Within r2SCAN+U, Ni3O4Zn [Pm-3m] (temperature: 300) is found to have a four-phonon contribution to the total scattering rate of heat-carrying phonons at 300 K (BTE, r2SCAN+U) of 7.4 % and a phonon mean free path at 50% cumulative lattice thermal conductivity at 300 K (BTE, r2SCAN+U) of 270.2 nm.
Sn4Tl(0001) [R-3m] was studied in r2SCAN, where its work function equals 3.65 eV.
Within r2SCAN+U, CoKO2 [R-3m] (temperature: 300, grain: 20) is found to have a c-axis lattice thermal conductivity at 300 K from the Boltzmann transport equation with r2SCAN+U of 16.01 W/m·K.
4H-Si was studied in HSE06, where its calculated band-gap energy equals 1.12 eV. Experiment gives Si (diamond, Fd-3m) a band gap of 1.11 eV (298 K).